According to DFT-LDA, Ag5Cu2Al5 intermetallic (space group P3m1, No. 156) (in the unit cell of Ag5Cu2In5) (remark: doubtful: a control may not isolate what it is meant to, or may not be quite as described) has a density of states within about 0.4 eV of the Fermi level of 0.363 states/eV per atom.